Simulation summary

| Compound | Space group | System | Method | Remark | Near-Fermi-level density of states (DOS, window half-width ≈ 0.4 eV) [states/eV per atom] |
|---|---|---|---|---|---|
| In4SbAlN6 | P3m1 | - | GGA-PBEsol | - | 0.152 |
| RuPtNi2Al8 | C2 | applied [010]–[100] shear of +3.38% | GGA-PBEsol | - | 0.453 |
| Co5C8 | F-43m | - | LDA | doubtful | 0.598 |
| TaNb2N3 | P2_1/m | +2% [001] uniaxial strain | GGA-PBE | - | 0.422 |